Simulation summary

At the DFT (PBEsol) level, anatase TiO2 with 1 Zn for Ti and 1 interstitial Zn in 8 formula units (lowest arrangement found, stress-free, space group P1, the ideal anatase cell's axes a ≤ b) (remark: the same calculation in r2SCAN+rVV10 missed its lab check; the cell is polar, so this may be a frozen ferroelectric's response) shows a soft TO mode frequency for E ∥ a of 139 1/cm, a frequency of the b-polarised soft phonon of 189 1/cm, a soft phonon frequency for polarization along c of 250 1/cm, a relative contribution of the soft mode to the lattice dielectric constant along a of 0.10, a relative weight of the soft mode in the phonon part of the permittivity (E ∥ b) of 0.10 and a soft-mode fraction of the ionic dielectric tensor component ε_ion,cc of 0.11.

At the r2SCAN meta-GGA level, interstitial Ir in α-quartz SiO2 (P3221) (in its lowest form at each charge) (remark: not checked against measurements) shows a defect relaxation volume in charge state +1 at E_F = E_VBM of 20.1 Å^3 and a trace of the relaxation volume tensor for q = +1, E_F at the CBM of 35.0 Å^3.

According to r²SCAN on r²SCAN+rVV10 geometries, intact adsorbed BCl3 on (2×2)-O_fcc/Ir(111) at θ_O = 0.25 (surface coverage 0.98 nm⁻²) (remark: partly dissociated, with a bond stretched by over 18%; a bond of the surface opens) has a work function after adsorption of 6.19 eV.

At the r²SCAN on r²SCAN+rVV10 geometries level, a surface Si atom (bonded to 3 Si, and to C of the adsorbate; 2.0 Å below the adsorbate-free surface's top heavy atom) beside reacted InMe3 (split into C2H6ClIn (with Cl from the slab, with no bond to the surface) and CH3 (on Si)) on Si(111) surface with each outermost Si atom capped by one Cl atom (surface coverage 0.87 nm⁻²) (remark: other products may be lower) shows a Si Bader charge (ground state) of 1.04 e and a Q_Bader of Si (final state, incl. core-hole charge) of -0.73 e.

At the r2SCAN meta-GGA level, a Zn atom (with a share of the trapped electrons; neighbours O at 1.91 and 1.93 Å; nearest metal In at 2.62 Å; 4.95 Å from the defect) at interstitial H (charge -1; as a hydroxyl; nearest metals In at 2.6 Å, Zn at 2.6 Å, Ga at 2.7 Å, Ga at 2.8 Å and In at 3.0 Å) in amorphous form of InGaZnO4 (remark: such values missed their lab check; a learned potential made the glass; metals trap two of the electrons, and in HSE06 such forms are almost never as stable as charge +1; includes a lasting rearrangement of the glass) shows a QCC C_Q for Zn-67 of 40.6 MHz and an EFG asymmetry parameter η of 0.14.

At the r2SCAN meta-GGA level, a free-standing 0.73 nm thick (110) film of Au (Fm-3m) (5 atomic layers, 300 K, current along [1-10], by projection on atomic spheres) shows a G_layer/G_total (ballistic, layer 1 from the top) of 20.0 %, a G_layer/G_total (ballistic, layer 2 from the top) of 20.3 % and a G_layer/G_total (ballistic, layer 3 from the top) of 19.4 %.

At the RPBE//rev-vdW-DF2 level, the elementary step SiCl2I2* → SiCl2I* + I* at the Co/Si-terminated (100) surface of CoSi (remark: an adsorbed state has a lower form, perhaps behind a barrier) shows an intrinsic activation energy of the surface step, from the adsorbed reactant of 0.14 eV.

According to optB88-vdW//r²SCAN+rVV10, the reaction Hf(NMe2)4 → Hf(NMe2)3* + NMe2* (Hf(NMe2)4 = tetrakis(dimethylamido)hafnium) at a full inhibitor layer of acetylacetone (enol) (bound by Hacac → C5H7O2* + ½ H2; 2.5 per nm²), less one molecule per cell, on clean Ru(0001) (simulation cell cross-section 1.57 nm²) (remark: not checked against measurements; other bonds change too; the inhibitors move aside, over an unknown barrier) has an energy of the adsorbed products relative to the separated reactants of 0.04 eV.

At the scalar-relativistic MP2 level, the Ni + Mo system (two neutral atoms in free space) (lowest-energy state found, zero impact parameter, as a function of c.m. collision energy) (remark: not checked against measurements; less sure, as one determinant describes the pair poorly) shows an apsis of the collision at 100 eV of 1.012 angstrom and an apsis of the collision at 300 eV of 0.803 angstrom.

At the ωB97M-V/SMD//B3LYP-D4 level, the aqueous oxidation of the Si-Ge bond of SiH2(GeH3)-GeH3 (a cluster model of SiGe) by peracetic acid with HF (+3 explicit H2O, [preassociated etchant] = 1 M, one-step oxidation) (remark: this method missed its lab check) shows an electronic energy of the entrance-channel complex relative to the separated-reactant asymptote of -28.5 kJ/mol, an electronic energy of the transition state relative to the separated reactants (Si-O forms, Ge-O forms, Si-Ge breaks, O-O breaks and 2 H transfers) of 66.6 kJ/mol and an electronic energy of the post-reactive complex measured from the reactants at infinite separation of -464.3 kJ/mol.

At the r²SCAN+rVV10 level, a wurtzite Al0.67Sc0.33N(0001) capacitor with short-circuited Al(111) electrodes (6-cation-plane alloy film, zigzag-chain minority-cation order, Al (fcc) strained to match, abrupt contacts, single-domain state, planes indexed from the contact P points away from) (remark: not checked against measurements; an electrode reconstructed) shows an out-of-plane component of the cation–anion relative polar displacement for cation layer 1 of 0.49 angstrom, an out-of-plane component of the cation–anion relative polar displacement for cation layer 2 of 0.52 angstrom, an out-of-plane component of the cation–anion relative polar displacement for cation layer 3 of 0.52 angstrom, an out-of-plane component of the cation–anion relative polar displacement for cation layer 4 of 0.51 angstrom, an out-of-plane component of the cation–anion relative polar displacement for cation layer 5 of 0.50 angstrom and an out-of-plane component of the cation–anion relative polar displacement for cation layer 6 of 0.55 angstrom.

At the r²SCAN+rVV10 level, an unsupported (100) nanosheet of 8 cation layers taken from cubic rock-salt MgO (Fm-3m) (without adsorbed species) (remark: this method missed its lab check) shows a Δd_1,2/d_bulk (cation layers counted from the surface, average of both surfaces) of -1.1 %, a Δd_2,3/d_bulk (cation layers counted from the surface, average of both surfaces) of 0.1 %, a Δd_3,4/d_bulk (cation layers counted from the surface, average of both surfaces) of -0.2 % and a Δd_4,5/d_bulk (cation layers counted from the surface, average of both surfaces) of -0.1 %.

According to r2SCAN meta-GGA, interstitial O near the interface of amorphous Al2O3 on amorphous InGaZn4O7 (7.0 Å into the amorphous InGaZn4O7 from interface 2, bonded to 1 In + 3 Zn at charge +2, bonded to 1 Ga + 2 In + 1 Zn at charge -2) (remark: one site in one model; shallow levels aren't counted; the defect moves or rebonds away from this site) has a preferred charge state for a Fermi level at the valence band top of amorphous InGaZn4O7 of 1 e and an equilibrium charge state at E_F = E_C in a-InGaZn4O7 of -2 e.

According to r2SCAN meta-GGA, the [1-10] Σ3 asymmetric tilt GB of face-centered cubic Cu, boundary plane (22-1)/(001) (remark: this method missed its lab check) has a grain boundary energy of 0.639 J/m^2 and an excess volume divided by interface area, δV of 0.17 angstrom.

At the r²SCAN+rVV10 level, a bilayer of WSSe (Se-W-S from the bottom) on MoSe2 sliding from AbA BcB to AbA CaC stacking (site order bottom to top, uppercase = anion, coherently strained layers) (remark: not checked against measurements) shows an interlayer binding energy for AbA CaC stacking of 21.25 meV Å⁻², a sliding energy barrier from AbA CaC stacking of 14.37 meV per unit cell, an energy barrier per unit area for sliding out of AbA CaC stacking of 1.555 meV Å⁻², a sliding barrier (out of AbA BcB stacking) of 13.15 meV per unit cell and a maximum interlayer shear stress τ_max (from AbA CaC stacking) of 411 MPa.

At the r²SCAN-D4//ωB97X-D3(BJ) level, the gas-phase dissociative electron attachment e⁻ + AlH(OH)2 → AlH(OH) + OH⁻ (remark: not checked against measurements) shows a minimum energy thermochemically required for the reaction at 0 K of 3.71 eV.

At the r²SCAN+rVV10 level, one NH3 molecule in OSG network (SiCOH) of composition Si22C22O33H66 with as many CH3 groups as silicon atoms (in one cell's bottleneck (nearest atom of the empty glass 1.5 Å from its center), at the TS, where the tightest contact is H···H at 2.00 Å) (remark: the glass is a bond-switching model; one of the path's saddles is unconfirmed, so the barrier may be too low) shows a highest harmonic frequency of the guest (host atoms fixed) of 3580 1/cm, an ω_harm of the guest (2nd highest mode, fixed host) of 3550 1/cm, a 3rd highest harmonic frequency of the guest (host atoms fixed) of 3440 1/cm, an ω_harm of the guest (4th highest mode, fixed host) of 1640 1/cm, an ω_harm of the guest (5th highest mode, fixed host) of 1630 1/cm and an ω_harm of the guest (6th highest mode, fixed host) of 1110 1/cm.

According to r²SCAN on r²SCAN+rVV10 geometries, a C atom (bonded to H and 2 C) of intact adsorbed acetylacetone (enol) on fluorinated monoclinic HfO2(-111), with 18.3 F per nm² (coverage 0.76 per nm²) (remark: the surface is metastable, as it has a lower form; a bond of the surface opens) has a C Bader charge (ground state) of 0.12 e, a Q_Bader of C (final state, incl. core-hole charge) of -1.25 e and a core-hole-induced increase in the adsorbate's Bader electron count (overestimates CT) of 0.13.

According to HSE06-D3(BJ)//r²SCAN+rVV10, the reaction Zr* + 4 F* + 3 SiCl4(g) → Zr vacancy + ZrFCl3(g) + 3 SiFCl3(g) at a top Zr atom (originally bonded to 6 F) on ZrF4 in amorphous form (1.39 nm^2 surface supercell) (remark: r2SCAN+rVV10 missed its lab check on which materials etch; one site of one small amorphous model) has an overall reaction energy per atom removed of 1.86 eV.

According to r2SCAN meta-GGA, Au on Co's site in CoSi2 (Fm-3m) (rich limits set by the pure elements or spontaneous vacancies, ignoring other compounds) (remark: not checked against measurements) has a solution energy of Au under Co-rich conditions, relative to bulk Au of 1.80 eV and a solution energy of Au under Si-rich conditions, relative to bulk Au of 0.57 eV.

According to rev-vdW-DF2, adsorbed HCHO on the Si-terminated (011) facet of IrSi (axes chosen so that b < a < c) has a ΔZPE_ads of 0.11 eV, a net adsorbate charge (Bader partitioning of the electron density) of -0.90 e, a work-function difference between the surface with and without the adsorbate, one adsorbate per 1.57 nm² of 0.09 eV and a highest adsorbate normal-mode frequency (harmonic approximation) of 2980 1/cm.

At the TASK on r²SCAN geometries level, the coherent twin boundary on (111) in SiC (F-43m) (a rotation twin, under 2% compressive biaxial strain in the plane, repeated every 36 Å) (remark: not checked against measurements; a shift away from the gap comes only from the repetition; not converged with the faults' spacing) shows a calculated BGN of -0.058 eV, a ΔE_v relative to the perfect crystal of 0.017 eV and a ΔE_c relative to the perfect crystal (positive = higher in energy) of 0.076 eV.

At the HSE06-D3(BJ)//r²SCAN+rVV10 level, the reaction [C5H7O2]* + Mo(PhEt)2 → [C5H7O2]Mo(PhEt)* + PhEt (Mo(PhEt)2 = bis(ethylbenzene)molybdenum) at a full inhibitor layer of acetylacetone (enol) (bound by Hacac + OH* → C5H7O2* + H2O; 3.6 per nm²) on amorphous Al2O3 film surface with an areal OH density of 7.2/nm² (simulation cell cross-section 1.11 nm²) (remark: not checked against measurements; one patch of a glass that a learned potential made; the slab has a lower form) shows a reaction energy between isolated reactants and isolated products of 1.59 eV.

According to rev-vdW-DF2, the reaction CHCHC(CHC)CHCH* → CHCHC(CHC)CHC* + H* on Ni(111) has a breaking C-H bond distance at the TS of 1.72 angstrom, an abs(ν_imag) at the TS, rigid slab of 769 1/cm, a net QTAIM charge on the adsorbate in the transition state of -1.29 e and a ZPE correction to the forward barrier of -0.12 eV.

At the transition-state theory on CCSD(T)//PBE0-D3(BJ) level, the gas-phase reaction Zn(OMe)2 → ZnH(OMe) + HCHO (remark: not checked against measurements) shows a log10 of the high-pressure-limit rate constant in s⁻¹ at 200 °C of -4.5, a log10 of the high-pressure-limit rate constant in s⁻¹ at 300 °C of -1.4 and a log10 of the high-pressure-limit rate constant in s⁻¹ at 400 °C of 0.7.

According to r²SCAN with semicore states, an O atom (bonded to 1 In, 1 Ga and 2 Zn at 1.84 to 2.41 Å) in amorphous In-Ga-Zn oxide (In:Ga:Zn = 1:1:4) (defect-free, quenched sample 3) (remark: such values missed their lab check; a learned potential made the glass) has a ¹⁷O QCC (C_Q) of 1.53 MHz.

According to HSE06 on r²SCAN geometries, the (111) ISF in boron monoarsenide (F-43m) (ε_zz = +3% (z ∥ plane normal), enthalpy at the corresponding fixed σ_zz, repeat distance 48 Å) (remark: not checked against measurements) has a calculated band gap of the perfect crystal of 1.767 eV.

According to r²SCAN+rVV10 with PBEsol's Born charges and ε∞, Sr4Ti3O10 (Ruddlesden-Popper) ((001) film at -1% biaxial strain, space group Cmce, the ideal Ruddlesden-Popper cell's axes a ≤ b, single domain at 0 K and fixed strain) (remark: this method missed its lab check) has a secant permittivity along the film normal between ±1 MV/cm of 42.7, an induced out-of-plane polarisation at a field of 1 MV/cm of 3.69 μC/cm² and a capacitive energy density at 1 MV/cm (E ⊥ film plane) of 1.84 J/cm³.

At the rev-vdW-DF2 on r²SCAN+rVV10 geometries level, the reaction P=O + HF → P(F)-OH of one molecule with one P=O bond in glassy phosphosilicate network of composition Si32P4O74 with 0.125 P atoms per Si (at one 1.45 Å bond picked for a low product, with the attacked P bonded to 4 O, and the double bond's O to 1 P) (remark: barely checked against measurements; the glass is a bond-switching model; probably about 0.2 eV too low, to judge by coupled cluster on molecules) shows a barrier height ΔE‡ relative to the infinitely separated molecule and glass of 0.40 eV and an energy barrier relative to the most stable pre-reaction complex at the bond of 0.95 eV.

At the r²SCAN+rVV10//rev-vdW-DF2 level, the reaction C2H6* → C2H5* + H* on Al/Ir-terminated IrAl(110) (remark: not checked against measurements) shows a ΔE of reaction with adsorbates at infinite separation of -0.16 eV.

According to RPBE, interstitial H next to interstitial H in 2H-WS2 (P63/mmc) (2H polytype, at the measured lattice, charge 0, C2h symmetry, local vibrational mode: the highest of 5, mainly a stretch of H-H) has a vibrational frequency in the harmonic approximation of 4066 1/cm.

According to r²SCAN-D4//ωB97X-D3(BJ), the dissociation of BCl3(PH3) into BCl2(PH3) and Cl in the gas phase (remark: not checked against measurements) has a bond dissociation energy at 0 K of 4.25 eV.